Computed values

[DFT (r2SCAN)] rutile SnO2 [P4_2/mnm], N_O center (remark: this charge state isn't settled): Bader charge of the N atom in charge state +5 = 0.47 e